TiIrO4 (space group Cmmm, No. 65), ε_[001] = +1.5%, uniaxial
functional: LDA (VWN)
density of states within about 0.2 eV of the Fermi energy: 0.371 states/eV per atom

GaAl2F9 (space group P4/mmm), -1.5% uniaxial strain along [110]
functional: mBJ
theoretical bandgap: 8.98 eV

PtZnSn2 (space group P-3m1, No. 164)
functional: SevenNet-0 (machine-learned potential)
Voigt–Reuss–Hill shear modulus: 14.90 GPa
Hill Young's modulus EH: 41.70 GPa
elastic stiffness constant C11: 80.40 GPa
elastic stiffness constant C12: 61.79 GPa
elastic stiffness constant C13: 47.93 GPa
elastic stiffness constant C33: 159.4 GPa

Al2NP (space group P3m1), +2.4% biaxial strain in the (10-10) plane, other dimensions held
functional: PET-MAD-S 1.6 (machine-learned potential)
energy relative to the unstrained structure: 15.85 meV per atom
average of the two in-plane principal stresses (tension taken as positive): 6.695 GPa

MgCdSSe (space group R3m, No. 160)
functional: PET-OMAD-S (machine-learned potential)
B0: 71 GPa

TiCrO3 (space group R32, No. 155), +2% isotropic strain within the (0001) plane
functional: SevenNet-l3i5 (machine-learned potential)
atomic volume: 11.3 Å^3/atom

Ta2Nb2VN5 (space group C2/m, No. 12), under an applied pressure of 9 GPa
functional: DFT (PBEsol)
density of states within about 0.2 eV of the Fermi energy: 0.451 states/eV per atom

MgHfSi2O7 (space group C2, No. 5), ε_[010] = -1.5%, uniaxial
functional: DFT (PBE)
remark: doubtful
directionally averaged hole effective mass (harmonic mean): 2.470 m_0

ZrHfO4 (space group P-4m2, No. 115), under an applied pressure of 9 GPa
functional: DFT (PBE)
lowest optical-branch frequency at the BZ center (negative for an imaginary mode): 114.2 cm-1

InGaAl2Se6 (space group R3, No. 146), under +1.12% shear between [0001] and [1-100]
functional: DFT (PBEsol)
remark: doubtful: the gap is so narrow that the bands may be inverted
directionally averaged hole effective mass (harmonic mean): 0.480 m_0

L11 PtAg (space group R-3m, No. 166)
functional: PW91
density of states within about 0.2 eV of the Fermi energy: 0.399 states/eV per atom
average Fermi velocity: 8.499 10⁵ m/s

Al8P5As3 (space group Pm)
functional: PBE+D3(BJ)
remark: doubtful
me*: 0.32 m_0